{"compound": "cubic Sr2MgAg", "space_group": "#225", "method": "GGA-PBEsol", "DOS within ~0.4 eV of E_F [states/eV per atom]": 0.788}